Simulation summary

| Compound | Symmetry | System | Method | Remark | Result |
|---|---|---|---|---|---|
| monoclinic Hf4RhPd3 | Pm, #6 | - | r²SCAN | metallic, and in good metals electrons carry most of the heat | bulk over shear modulus 4.38; longitudinal sound speed 3.99 km/s; transverse sound speed 1.67 km/s; mean sound speed 1.89 km/s; Debye temperature 213 K; minimum lattice thermal conductivity 0.59 W/(m K) |
| C14H14F6N2O6S2 | P-1 | - | r2SCAN+rVV10 | - | field gradient Vzz (N) 2.12 ×10²¹ V/m²; field gradient's asymmetry (N) 0.14; quadrupole coupling size (N) 1.05 MHz; highest NQR line (N) 0.823 MHz; field gradient Vzz (S) 2.76 ×10²¹ V/m²; field gradient's asymmetry (S) 0.53 |
| tetragonal La2Ni4GaP3 | P-4m2, #115 | - | r²SCAN | - | electrons per atom (filled shells, La 5d) 2.4; electrons per atom (filled shells, La 4f) 0.2; band centre from the Fermi level (filled shells, La 4f) -2.10 eV; electrons per atom (filled shells, Ni 3d) 8.9; band centre from the Fermi level (filled shells, Ni 3d) -2.12 eV; electrons per atom (filled shells, Ga 4s) 1.2 |
| monoclinic C12H6HgI2N2O2 | Cc, #9 | - | r2SCAN+rVV10 | - | energy of formation -0.10 eV per atom |
| hexagonal Y3AsTe3 | P6_3/m, #176 | - | r2SCAN+rVV10 | - | mean Bader basin volume (Y) 16.3 Å³; mean Bader basin volume (As) 35.6 Å³; mean Bader basin volume (Te) 48.3 Å³ |
| cubic Rh2CrGe | Fm-3m, #225 | - | r2SCAN+SOC | - | orbital moments (spins along a, Rh) -0.005 μB; orbital moments (spins along a, Cr) 0.011 μB |
| La2Ir3PtAs4 | P-4m2 | 193Ir Mössbauer spectrum | r²SCAN | - | mean isomer shift against Ir metal -0.30 mm/s |
| monoclinic BaNb(PO4)2 | C2/m, #12 | - | r²SCAN | - | field gradient Vzz (Ba) -10.7 ×10²¹ V/m²; field gradient's asymmetry (Ba) 0.08; quadrupole coupling size (Ba) 60.9 MHz; highest NQR line (Ba) 30.5 MHz; field gradient Vzz (Nb) -9.08 ×10²¹ V/m²; field gradient's asymmetry (Nb) 0.66 |
| trigonal BaZnOSe | P3m1, #156 | - | r²SCAN | - | mean Bader basin volume (Ba) 26.6 Å³; mean Bader basin volume (Zn) 14.3 Å³; mean Bader basin volume (O) 16.7 Å³; mean Bader basin volume (Se) 34.3 Å³ |
| orthorhombic AgNiF4 | Cmmm, #65 | - | r²SCAN | - | mean spins with what they induce (Ag) 0.75 μB; mean spins with what they induce (Ni) 1.75 μB |
| tetragonal Sc4MgCu5 | P4/mmm, #123 | - | r²SCAN | - | states at the Fermi level per eV per atom of its element (Sc 3d) 0.85; states at the Fermi level per eV per atom of its element (Cu 3d) 0.10 |
| triclinic C8H8O4Zn | P-1, #2 | - | r2SCAN+rVV10 | - | hole density of states mass 8.4 m_e; effective density of valence states at 300 K 6.1e+20 per cm³; distance to the next valence band 0.12 eV |
| tetragonal Ni6SnGe | P4/mmm, #123 | - | r²SCAN | - | plasma frequency 1.93 eV; rms Fermi velocity 1.86 ×10⁵ m/s; resistivity times mean free path 29.3 ×10⁻¹⁶ Ω m²; lowest plasma frequency 1.90 eV; highest plasma frequency 1.98 eV; resistivity times mean free path along best axis 27.2 ×10⁻¹⁶ Ω m² |
| monoclinic KBa2PuO6 | P2_1/c, #14 | - | r²SCAN | - | nearest neighbours (Pu–O) 1.99 Å; nearest neighbours (K–O) 2.61 Å; nearest neighbours (Ba–O) 2.65 Å |
| trigonal BaSrAu2Bi2 | P-3m1, #164 | - | HSE06 | - | computed band gap 0.00 eV |
| AgNiO(AsO4) | P-1 | - | HSE06 | - | computed band gap 1.82 eV |